Calculated properties

| formula | symmetry | system | theory | remark | result |
|---|---|---|---|---|---|
| reaction AlH(CH3)2* → AlH(CH3)* + CH3* on Al/Sc-terminated Al3Sc(111) precovered with 2.5 (MeCp) per nm² | - | supercell area of 2.03 nm² | rev-vdW-DF2 | this method missed its lab check on clean surfaces' barriers; the surface itself rearranges; may include a further rebuilding of the surface | E_a of the reverse step, with the products adsorbed apart as the reference 0.68 eV; E_TS relative to the gas-phase reactant -0.67 eV |
| AlSb (F-43m) with 6.25% of the Sb atoms replaced by S (1.1×10²¹ cm⁻³) | - | neutral dopants in a periodic supercell, lattice constants fixed at the undoped r2SCAN+rVV10 values, without SOC | DFT (r2SCAN) | not checked against measurements; its carriers are neither clearly free nor bound; the conduction band edge is ill-defined | E(lowest split CBM level, doped) − E_CBM(undoped) -0.179 eV; spectral weight of the lowest level of the split conduction band edge 52 %; doping-induced shift of the second-lowest level of the split conduction band edge 0.056 eV; spectral weight of the second-lowest level of the split conduction band edge 40 % |
| H_i near the a-Al2O3/bixbyite In2O3(001) interface | - | at a depth of 2.3 Å inside bixbyite In2O3 measured from interface 1, with 1 O bond(s) in the +1 charge state and 2 In bond(s) in the -1 charge state | TASK | one site in one model; a metastable level in HSE06; its depth differs with its charge; the same calculation in HSE06 missed its lab check | 0/-1 transition level above the VBM of bixbyite In2O3 0.82 eV |
| Si(100)-(2×1):F with F–Si–Si–F dimers | - | C atom (in C4F5; bonded to 2 F and C; C-F 1.31 Å, C-C 1.33 Å) of reacted hexafluorobutadiene (split into C4F5 (on Si) and F (on Si)), coverage = 0.85/nm2 | PBEsol ΔSCF on r2SCAN+rVV10 geometries | not checked against measurements; other products may be lower | BE(C 1s) − BE(C 1s, C bonded to 2 F and C in C4F6 gas) -1.24 eV |
| rearranged form of bare β-Ga2O3(010), after adsorbing 10.2 HCl per nm² | - | reaction HCl(g) → HCl(surface, split or whole), 1.37 nm² cell | r2SCAN+rVV10 | not checked against measurements; a rebuilt layer, which a real surface needn't reach | ΔE_r averaged over coverage from 0 to this value -1.61 eV; incremental reaction energy, averaged from 7.3 per nm² up to this coverage -0.73 eV |
| hydroxylated monoclinic HfO2(-111), with 2.3 terminal OH and 2.3 bridging OH per nm² | - | Cl atom (in Cl2P; bonded to P) of reacted PCl3 (split into Cl2P (on Hf and O) and Cl (on Hf)), coverage 0.76 per nm² | r2SCAN ΔSCF on r2SCAN+rVV10 geometries | not checked against measurements; other products may be lower | Cl 2p3/2 binding energy shift relative to Cl bonded to P in gas-phase PCl3 -2.04 eV; initial-state component of the Cl 2p3/2 binding energy shift with respect to Cl bound to P in gaseous PCl3 -0.85 eV; Cl 2p3/2 BE shift due to final-state effects, referenced to Cl bound to P in PCl3 vapor -1.19 eV |
| SiHI2 adsorbed on Ru/Si-terminated CsCl-type RuSi(110) precovered with 3.1 PF3 per nm² | - | supercell area of 0.97 nm² | rev-vdW-DF2 | - | sum of net atomic Bader charges over the adsorbate 0.13 e; change in work function due to adsorption -0.05 eV; largest harmonic frequency of the adsorbed species 2140 cm-1 |
| amorphous In-Ga-Zn-O (In:Ga:Zn = 5:1:3) | - | O atom (of a hydroxyl; neighbours Zn at 2.02 Å (which has 4 O), Zn at 2.03 Å (4 O), Zn at 2.08 Å (4 O); H at 0.997 Å; 1.0 Å from the defect) at interstitial H (charge +1; as a hydroxyl; nearest metals Zn at 2.3 Å, Zn at 2.4 Å, Zn at 2.6 Å, In at 2.8 Å and Zn at 3.0 Å), 1 eV line broadening, absolute energy scale set by the measured peak of ZnO | r2SCAN with half a core hole | such values missed their lab check; a learned potential made the glass | O K-edge onset energy (σ = 0.25 Mb) 534.01 eV; center of gravity of the O K-edge absorption from 528 to 548 eV 540.12 eV; O K-edge XANES peak energy (peak 1 of 3) 535.9 eV; position of the 2nd of 3 oxygen K-edge absorption peaks 538.7 eV; O K-edge XANES peak position (peak 3 of 3) 540.4 eV |
| a-Al2O3 on (-201)-oriented β-Ga2O3 | - | O vacancy with added 2 H (charge +2; 2.4 Å into the β-Ga2O3 from the interface; nearest its centre are Ga at 1.4 Å, H at 1.5 Å and O at 1.7 Å) in a stack | PBEsol on HSE06 geometries | atoms' shifts narrowly missed their lab check; one small model of the interface; the glass has partly ordered | initial-state shift in the 2p binding energy of one gallium atom caused by the defect centered 1.4 Å away 1.12 eV; initial-state shift in the 1s binding energy of one oxygen atom caused by the defect centered 1.7 Å away 0.93 eV; initial-state shift in the 1s binding energy of one oxygen atom caused by the defect centered 1.8 Å away 0.87 eV; initial-state shift in the 2p binding energy of one gallium atom caused by the defect centered 2.5 Å away 0.65 eV; initial-state shift in the 2p binding energy of one gallium atom caused by the defect centered 2.6 Å away 0.62 eV; defect-induced initial-state Ga 2p binding-energy shift averaged over 2 atoms 2.7 Å from the defect center 1.17 eV |
| β-Si3N4(0001) with 6.0 NH2/nm² and 6.0 NH/nm² | - | band of the antisymmetric Si-N stretch of NH bonded to two Si (one mode per cell) at the reacting site after the step Mo(CO)6 → Mo(CO)5* + CO, 1.5 nm² surface cell | rev-vdW-DF2 | such values missed their lab check in r2SCAN+rVV10; the product may have lower forms; less sure, as it couples to atoms that were held | ω_harm 913 cm-1 |
| gallium zinc oxide (amorphous, 1 Ga per 5 Zn) | - | H atom (of a hydroxyl; nearest O at 0.971 and 1.92 Å; its O has Zn at 1.97 Å (which has 4 O), Zn at 1.98 Å (4 O), Zn at 2.46 Å (5 O)) at interstitial H (charge +1; as a hydroxyl; nearest metals Zn at 2.3 Å, Zn at 2.3 Å, Zn at 2.5 Å, Zn at 2.6 Å and Zn at 2.6 Å) | LAK on r2SCAN geometries | such values missed their lab check, which had only other elements; a learned potential made the glass | quadrupolar coupling C_Q(²H) 0.274 MHz; electric field gradient asymmetry parameter 0.06 |
| hcp-Ru STGB (20-21)[1-210] with Pd solute | - | areal solute density 1/0.72 nm⁻² | DFT (PBEsol) | only its sign in r2SCAN was checked against measurements | Rice-Wang change in work of separation per solute atom, solute at its most stable site on either fracture surface (negative if embrittling) -0.55 eV |
| indium zinc oxide (amorphous, 1 In per 2 Zn) | - | Zn atom (bonded to 4 O; to 5 O without the defect; 3.17 Å from the defect) at interstitial H (charge -1; as H on metal; nearest metals Zn at 1.8 Å, In at 1.9 Å, In at 2.3 Å, Zn at 2.8 Å and Zn at 3.2 Å) | DFT (r2SCAN) | not checked against measurements; a learned potential made the glass; usually not the lowest form at this charge; includes a lasting rearrangement of the glass; without the cell's charged background, about 0.2 eV higher per unit of positive charge; with the core hole its sign may differ | Zn 1s binding energy shift in the initial-state approximation, relative to the Zn mean in the pristine film 0.01 eV; initial-state Zn 1s core-level binding energy shift relative to the same atom in the defect-free structure 0.17 eV |
| a single Mn adatom on Mo(110) under 3% of biaxial tension | - | - | r2SCAN+rVV10 | - | nearest-neighbor Mo distance at the saddle point of the minimum-barrier hop 2.57 Å; h_TS of the easiest hop (zero at the clean surface's outermost atom) 2.07 Å; Bader charge at the saddle point of the lowest-barrier hop 0.23 e; absolute Hirshfeld spin moment of the adatom at the saddle point of the easiest hop 4.43 Bohr magnetons |
| SiH2I2* → SiH2I* + I* on Br-precovered, Si-terminated TaSi2(10-12) (7.9 Br/nm²) | - | supercell area of 1.53 nm² | harmonic transition-state theory on r2SCAN+rVV10//rev-vdW-DF2 | the same calculation in rev-vdW-DF2 missed its lab check on clean surfaces' barriers; the layer has a lower arrangement that the search missed; the surface itself rearranges; the layer rearranges into a higher form than its reference, and a lower one may exist; may include a further rebuilding of the surface; only an estimate, as no saddle converged | log₁₀ of the reaction probability per gas-surface collision at 300 °C, without blocking by the layer -25.5 |
| ZrN (zirconium(III) nitride) | Fm-3m, cubic | vacancy-assisted Sb migration, substitutional on the Zr site, paired with a Zr vacancy, chemical potentials limited by the elemental phases or spontaneous vacancy formation, competing compounds neglected | RPBE on r2SCAN geometries | the same calculation in r2SCAN missed its lab check; diffusion in real samples may be far faster | activation energy for diffusion including vacancy formation in the zirconium-rich limit 5.37 eV; activation energy for diffusion including vacancy formation in the nitrogen-rich limit 3.40 eV |
| wurtzite gallium mononitride | - | complex formed by a N interstitial and an In substitutional on Ga, net magnetization 1 μB (q = 0), 0 μB (q = -1) | hybrid DFT (HSE06) | the pair isn't bound at some charges | ΔQ (0/-1) 2.51 amu^½ Å; largest atomic displacement between the 0 and -1 charge states 0.23 Å |
| 4H-carborundum | P63mc, hexagonal | complex formed by a F interstitial and a Be substitutional on Si, 4H polytype, charge -1, on the Si site with 4 C at 1.89 to 1.90 Å, atom: F with 1 C at 1.46 Å and 1 Be at 1.54 Å, part of the defect | PBEsol ΔSCF on r2SCAN geometries | such values missed their lab check, which had only other elements | F 1s XPS chemical shift vs. F on the C site (q = +1) -1.09 eV |
| thermal ALD of HfSi on Si-terminated HfSi(210) (axes b < c < a) from Hf(CH3O)(MeCp)2(CH3), then Si2Cl6, then H2 | - | doses: 10 Pa for 2 s then 100 Pa for 10 s then 100 Pa for 10 s, with 5 s purges | a mean-field microkinetic model on optB88-vdW//rev-vdW-DF2 (worse than guessing on published processes) | this model missed its lab check; the model has no sink for the precursor's carbon, so any that stays limits growth; some by-products' volatility is assumed; no growth of HfSi, with solid HfC favoured; that may be false, as this functional puts deposition too far uphill | net Hf GPC at 200 °C 0.00 atoms/nm²; net Si GPC at 200 °C 0.00 atoms/nm²; net Hf GPC at 300 °C 0.00 atoms/nm²; net Si GPC at 300 °C 0.00 atoms/nm² |
| m-zirconium oxide | - | complex formed by an Y substitutional on Zr and a Cl substitutional on O, charge +1, spin 1/2, on the O site with 3 Zr at a mean 2.09 Å, about C1 symmetry, nucleus: Zr with 7 O at 2.04 to 2.28 Å, 2.21 Å from the atom with the most spin | DD-PBE0 on HSE06 geometries | this charge is never the stable one | e²qQ/h (⁹¹Zr) 22.4 MHz; ∫(ρ↑ − ρ↓) dV over the atom's Voronoi cell -0.012 electrons |
| LaCl3(10-10) | - | reaction La(SCH3)2* + Cl* → La vacancy + LaCl(SCH3)2(g) at a top La atom (originally bonded to 8 Cl), 1.96 nm² cell | RPBE//r2SCAN+rVV10 | not checked against measurements | E_des of the etch product 2.72 eV |
| α-AlF3(01-12) with a single AlF3 ad-unit | - | ligand transfer F* + GeCl4 → Cl* + GeFCl3, which hands Cl to the added Al atom (originally bonded to 5 F), 1.92 nm² supercell | r2SCAN+rVV10 | the product has a lower form | ΔZPE of reaction (separated reactants → separated products) -0.01 eV |
| gas-phase dissociation CrCp(CO)2(NO) → CrCp(CO)(NO) + CO | - | - | r2SCAN-D4//ωB97X-D3(BJ) | not checked against measurements; the double hybrid and the other functionals disagree | BDE at 0 K 2.07 eV |
| gaseous IrH(GeH3)Cp(CO) | - | - | ωB97X-D3(BJ) | - | permanent dipole moment 4.03 D |
| Si2N2O (disilicon dinitride oxide) | Cmc21, orthorhombic | Bi substitutional on Si, charge -2, spin 1/2, about C1 symmetry, nucleus: O with 1 Si at 1.60 Å and 1 Bi at 2.08 Å, 2.08 Å from the atom with the most spin | PBEsol on HSE06 geometries | this charge is never the stable one | isotropic hyperfine interaction with the oxygen-17 nucleus 0.22 MHz; anisotropic ¹⁷O hyperfine coupling constant b (A∥ = a + 2b) -5.61 MHz; ¹⁷O quadrupole coupling constant 3.74 MHz; ∫(ρ↑ − ρ↓) dV over the atom's Voronoi cell 0.036 electrons |
| AuSn | P63/mmc | NiAs-type structure, in shear on (10-10) along [-12-10], other stresses relaxed | DFT (r2SCAN) | - | lowest Christoffel eigenvalue ρv² over all propagation directions at 21% shear strain 2.3 GPa; lowest Christoffel eigenvalue ρv² over all propagation directions at 28% shear strain 3.0 GPa |
| indium zinc oxide (amorphous, 2 In per 1 Zn) | - | O atom (bonded to 4 In; 2.76 Å from the defect) at interstitial H (charge -1; as H on metal; nearest metals Zn at 1.7 Å, In at 2.0 Å, Zn at 2.5 Å, In at 3.1 Å and In at 3.3 Å) | DFT (r2SCAN) | not checked against measurements; a learned potential made the glass; usually not the lowest form at this charge; includes a lasting rearrangement of the glass; without the cell's charged background, about 0.2 eV higher per unit of positive charge; with the core hole its sign may differ | O 1s binding energy shift in the initial-state approximation, relative to the O mean in the pristine film 0.48 eV; initial-state O 1s core-level binding energy shift relative to the same atom in the defect-free structure -0.21 eV |
| metal-insulator-metal stack (amorphous SiO2, TiN(001) electrodes, O excess of 1.7 atoms/nm²) | - | Si atom (bonded to 2 O at 1.63 to 1.71 Å, 1 N at 1.76 Å and 1 Si at 2.56 Å; 1.4 Å from the defect's centre; 2.0 Å into the amorphous SiO2 from the electrode's outer plane) at an O vacancy (2.0 Å into the amorphous SiO2 from the electrode's outer plane) in a stack | PBEsol ΔSCF on r2SCAN geometries | atoms' shifts narrowly missed their lab check; one small model of the interface; the oxide's binding energies are probably too high | Si 2p CEBE (zero at E_F, scale calibrated to one measured line) 102.22 eV |
| amorphous In-Ga-Zn-O (In:Ga:Zn = 1:3:2) | - | Ga atom (with a share of the trapped electrons; neighbours O at 1.95, 1.95 and 1.98 Å; nearest metal Zn at 2.56 Å; 1.46 Å from the defect) at an O vacancy with one H 2.6 Å away (charge -1; as H on metal; the missing O was bonded to 1 Ga and 3 Zn; the metals nearest to the vacant site are Ga at 1.5 Å, Zn at 1.7 Å, Zn at 1.8 Å, Zn at 3.0 Å and Ga at 3.3 Å) | DFT (r2SCAN) | a learned potential made the glass; metals trap two of the electrons, and in HSE06 such forms are almost never as stable as charge +1 | defect-induced increase in the s-electron population of the atom's sphere 0.12 |
| formation of C* and H* from surface-bound CH on the (111) facet of Ir with preadsorbed N at an areal density of 3.9 nm⁻² | - | supercell area of 1.03 nm² | harmonic transition-state theory on rev-vdW-DF2 | this method missed its lab check on clean surfaces' barriers | log₁₀ of the forward rate constant k_f (s⁻¹) at 200 °C 0.7; log₁₀ of the forward rate constant k_f (s⁻¹) at 300 °C 2.9; log₁₀ of the forward rate constant k_f (s⁻¹) at 400 °C 4.5; common logarithm of the rate constant of the back reaction in s⁻¹ per site, at 300 °C and unit coverages 8.6 |
| AlMo3 | Pm-3n, cubic | Re solute, chemical-potential range limited by precipitation of the pure elements or by vacancies forming spontaneously, without other compounds as competing phases | optB86b-vdW on r2SCAN geometries | the same calculation in r2SCAN missed its lab check; this route is in doubt | activation energy for Mo-vacancy-mediated diffusion at equilibrium under Mo-rich conditions, referenced to the most stable site 6.44 eV; Al-rich equilibrium activation enthalpy of diffusion via V_Mo, with its most stable site as the zero of energy 6.14 eV |
| single-layer MoS2 with one upper-sublayer S vacancy per 16 upper-sublayer S atoms | - | etch step XeF2(g) → F (held as an anion, near the surface but with no covalent bond to it) + F (on 3 Mo) + Xe (near the surface, with no covalent bond to it) (XeF2 breaking its Xe-F bond), cell area 1.40 nm² | r2SCAN+rVV10 | charges from the smooth valence density | combined Bader charge of the atoms originally in the gas phase, with the products still adsorbed -0.91 e |